Calculated properties

Calculations on the CH3C(CH3)OH/Ru(0001) adsorption system with rev-vdW-DF2 (remark: this method missed its lab check) yield a formation energy referenced to gas-phase CH4, H2O and H2 of 1.70 eV.